Compound, Symmetry, Functional, Remark, Volume [Å³/atom]
AlTe, "C2/m, monoclinic", HSE06+D3(BJ), -, 29.5
Pb2Sn2S2TeSe, "C2/m, monoclinic", PET-OMat-S (machine-learned potential), "doubtful: the cells may differ in a second way, such as a distortion that only some of them made, so their differences needn't come from the stated change", 28.8